ordered NaTa0.5Nb0.5O3 [P4/m, tetragonal] | PBEsol | calculated smallest valence-to-conduction band gap at the same k-point 2.186 eV
BaAl2SnO6 [R32, rhombohedral], at 4.5 GPa | HSE06@PBE | calculated smallest valence-to-conduction band gap at the same k-point 1.663 eV
Mg4Al6O12S [I-43m, cubic] | PBE0@PBE | calculated smallest valence-to-conduction band gap at the same k-point 6.044 eV
Bi3AlO6 [R3, rhombohedral], under biaxial strain of +3% in the (0001) plane | PBE0@PBE | calculated smallest valence-to-conduction band gap at the same k-point 4.081 eV